{"compound": "cubic MnCo3Se4", "space_group": "No. 215", "system": "chromium substituting for manganese, 1-in-4 replacement", "method": "PBEsol+DMFT", "largest lasting moment of a d shell in the paramagnet [μB]": 1.046, "largest instantaneous moment of a d shell [μB]": 2.287}
{"compound": "tetragonal HfCo4As2", "space_group": "No. 136", "system": "gallium substituting for arsenic, 1-in-8 replacement", "method": "PBEsol+DMFT", "largest lasting moment of a d shell in the paramagnet [μB]": 0.412, "largest instantaneous moment of a d shell [μB]": 1.478}
{"compound": "Ti3AlC", "space_group": "R-3m", "method": "PBEsol+DMFT", "largest lasting moment of a d shell in the paramagnet [μB]": 0.129, "largest instantaneous moment of a d shell [μB]": 1.609}
{"compound": "(100)-oriented orthorhombic HfRuSi surface", "space_group": "No. 62", "system": "film thickness 6.4 Å", "method": "PBEsol+DMFT", "largest lasting moment of a d shell in the paramagnet [μB]": 0.148, "largest instantaneous moment of a d shell [μB]": 1.470, "mass enhancement of the quasiparticles": 1.082}
{"compound": "TiTaMo2", "space_group": "P4mm", "system": "neutral Ti-on-Mo antisite (8-fold site), 32-atom cell", "method": "PBEsol+DMFT", "largest lasting moment of a d shell in the paramagnet [μB]": 0.188, "largest instantaneous moment of a d shell [μB]": 1.765}
{"compound": "cubic Fe7InN2", "space_group": "No. 225", "system": "zinc substituting for indium, 1-in-4 replacement", "method": "PBEsol+DMFT", "largest lasting moment of a d shell in the paramagnet [μB]": 2.787, "largest instantaneous moment of a d shell [μB]": 2.931}
{"compound": "tetragonal Fe5S4", "space_group": "No. 87", "method": "PBEsol+DMFT", "largest lasting moment of a d shell in the paramagnet [μB]": 0.726, "largest instantaneous moment of a d shell [μB]": 1.859, "mass enhancement of the quasiparticles": 1.952}
{"compound": "Co4Pd3Ni3", "space_group": "P3m1", "method": "PBEsol+DMFT", "largest lasting moment of a d shell in the paramagnet [μB]": 1.464, "largest instantaneous moment of a d shell [μB]": 1.843}
{"compound": "IrPt2", "system": "(10-10) film, around 12 Å thick, {211} surface in the parent cubic setting, substitutional Ni on the outermost Pt sites", "method": "PBEsol+DMFT", "largest lasting moment of a d shell in the paramagnet [μB]": 0.558, "largest instantaneous moment of a d shell [μB]": 1.060, "mass enhancement of the quasiparticles": 1.304}
{"compound": "SrSc2TiO6", "space_group": "Pmn21", "method": "PBEsol+DMFT", "largest lasting moment of a d shell in the paramagnet [μB]": 0.000, "largest instantaneous moment of a d shell [μB]": 1.164}
{"compound": "L12 MnPt3", "space_group": "Pm-3m", "system": "Al substituting for Mn, 1 in 8", "method": "PBEsol+DMFT", "largest lasting moment of a d shell in the paramagnet [μB]": 3.954, "largest instantaneous moment of a d shell [μB]": 4.061}
{"compound": "(100)-oriented tetragonal NiHfAs2 surface", "space_group": "No. 129", "system": "film thickness 7.6 Å", "method": "PBEsol+DMFT", "largest lasting moment of a d shell in the paramagnet [μB]": 0.098, "largest instantaneous moment of a d shell [μB]": 0.995, "mass enhancement of the quasiparticles": 1.182}
{"compound": "(110)-oriented tetragonal Ti2TaZn surface", "space_group": "No. 123", "system": "film thickness 9.1 Å", "method": "PBEsol+DMFT", "largest lasting moment of a d shell in the paramagnet [μB]": 0.362, "largest instantaneous moment of a d shell [μB]": 1.724, "mass enhancement of the quasiparticles": 1.204}
{"compound": "Fe2CoNi", "space_group": "R3m", "method": "PBEsol+DMFT", "largest lasting moment of a d shell in the paramagnet [μB]": 1.708, "largest instantaneous moment of a d shell [μB]": 2.348, "mass enhancement of the quasiparticles": 3.164}
{"compound": "quadruple perovskite CaCu3Mn4O12", "space_group": "No. 204", "system": "neutral copper vacancy, 40 atoms per supercell", "method": "PBEsol+DMFT", "largest lasting moment of a d shell in the paramagnet [μB]": 2.875, "largest instantaneous moment of a d shell [μB]": 3.094}
{"compound": "Nb2AlC MAX phase", "space_group": "No. 194", "method": "PBEsol+DMFT", "largest lasting moment of a d shell in the paramagnet [μB]": 0.068, "largest instantaneous moment of a d shell [μB]": 1.696}
{"compound": "Ti3Ni4", "space_group": "R-3", "system": "Zr substituting for Ni (8-fold site), 12.5% Zr", "method": "PBEsol+DMFT", "largest lasting moment of a d shell in the paramagnet [μB]": 0.134, "largest instantaneous moment of a d shell [μB]": 1.642}
{"compound": "hexagonal Bi2Si3O9", "space_group": "No. 176", "system": "cobalt substituting for bismuth, 1-in-4 replacement", "method": "PBEsol+DMFT", "largest lasting moment of a d shell in the paramagnet [μB]": 3.750, "largest instantaneous moment of a d shell [μB]": 3.779}
{"compound": "tetragonal tribarium silicate", "space_group": "No. 140", "system": "copper substituting for silicon, 1-in-4 replacement", "method": "PBEsol+DMFT", "largest lasting moment of a d shell in the paramagnet [μB]": 0.006, "largest instantaneous moment of a d shell [μB]": 0.123}
{"compound": "monoclinic Ni2AgSb4", "space_group": "No. 12", "method": "PBEsol+DMFT", "largest lasting moment of a d shell in the paramagnet [μB]": 0.000, "largest instantaneous moment of a d shell [μB]": 0.954, "mass enhancement of the quasiparticles": 1.081}
{"compound": "MnCo4In", "space_group": "F-43m", "method": "PBEsol+DMFT", "largest lasting moment of a d shell in the paramagnet [μB]": 3.695, "largest instantaneous moment of a d shell [μB]": 3.822}
{"compound": "cubic TiMnFe4", "space_group": "No. 216", "method": "PBEsol+DMFT", "largest lasting moment of a d shell in the paramagnet [μB]": 3.311, "largest instantaneous moment of a d shell [μB]": 3.531}
{"compound": "cubic Fe3Ge", "space_group": "No. 221", "method": "PBEsol+DMFT", "largest lasting moment of a d shell in the paramagnet [μB]": 1.758, "largest instantaneous moment of a d shell [μB]": 2.311}
{"compound": "(110)-oriented tetragonal Sc3Co2Pd surface", "space_group": "No. 123", "system": "film thickness 4.4 Å", "method": "PBEsol+DMFT", "largest lasting moment of a d shell in the paramagnet [μB]": 0.310, "largest instantaneous moment of a d shell [μB]": 1.439, "mass enhancement of the quasiparticles": 1.282}